We ran PBE+D3(BJ) on a neutral Sn self-interstitial in tetragonal Sn2CGe (P-4m2) (32-atom cell) and found that its density of electronic states g(E) within roughly 0.4 eV on either side of the Fermi level is 0.236 states/eV per atom.